DFT results

DFT (PBEsol) gives tetragonal vanadium boride V3B2 (space group P4/mbm) (r2SCAN structure) a mean Fermi velocity of 4.44 ×10⁵ m/s. rev-vdW-DF2//r2SCAN+rVV10 gives the reaction H* + H* → H2(g) (recombinative desorption) with one atom from each of two neighbouring top atoms that aren't dimerised (SiH-H and SiH-H) on H-covered Si(001)-2×1 (2.36 nm² cell) (remark: not checked against measurements) a reaction energy (to the separated products) of 0.16 eV, a reaction energy (to the adsorbed products, before desorption) of 0.12 eV and a desorption energy of the gaseous product of 0.04 eV.